{"formula": "orthorhombic CsKMoOF5", "sg": "Imm2", "xc": "GGA-PBEsol", "volume [A^3/atom]": 19.5}